Crystal & Symmetry & Case & Method & Remark & Result \\
\hline
PtPdSi2 & Pmc21 & - & PBE & - & density of states N(E) averaged over approximately EF ± 0.2 eV 0.247 states/eV per atom \\
HfZr₂Ti₃N₆ & P1, no. 1 & Vac(Ti) (q = 0) center (site 1 of 3), relative to the pure elements, supercell of 36 atoms & optB88-vdW & doubtful: it includes the strain energy of another functional's geometry & formation energy E_f 2.91 eV \\
Ru₂Al₃ & - & (001) slab, thickness t ≈ 7 Å & PBEsol & doubtful & density of states N(E) averaged over approximately EF ± 0.2 eV 0.199 states/eV per atom \\
titanium disilicide & - & (001) slab, thickness t ≈ 8 Å & LDA & - & unit-cell parameter a 4.696 Å; lattice parameter b 4.696 Å; average distance from each atom to its closest neighbor 2.495 Å; z_max − z_min of the atomic positions 6.371 Å \\
Mn₂PdNi & - & (110) slab, around 8 Å in thickness, indices relative to the ordered structure's axes & r²SCAN & - & WF 4.53 eV \\
AlInGa₂Sb₄ & Pm, no. 6 & - & HSE06 & doubtful: it includes the strain energy of another functional's geometry & formation energy referenced to the Pmn21 phases of InGaSb₂ and AlGaSb₂ 2.773 meV/atom \\
MgCdTe2 & P3m1 & (11-20) surface, 4.6 Å film & HSE06@PBE & - & IP 6.29 eV \\
Ba₂CuHgS₄ & P4/mmm, no. 123 & Se(S) center (5-fold site), 1/16 substitution & r2SCAN+SOC & doubtful & density of states N(E) averaged over approximately EF ± 0.4 eV 0.116 states/eV per atom \\
lithium arsenide(112̄0) slab & P6/mmm, no. 191 & 4.5 Å thick layer & HSE06@PBE & - & calculated direct band gap 1.921 eV \\
HZO(100) slab & Cmmm, no. 65 & 13.7 Å thick layer & PBEsol & - & IP 7.44 eV \\
InGaAlP₃ & P3m1, no. 156 & - & HSE06@PBE & - & calculated largest gap near EF 1.951 eV; calculated E_gap (HOMO-LUMO) 1.951 eV \\
In₂TeSe & - & P(Te) center in a sheet, P doping level: 25% & PBE+D4 & doubtful & IP 5.37 eV \\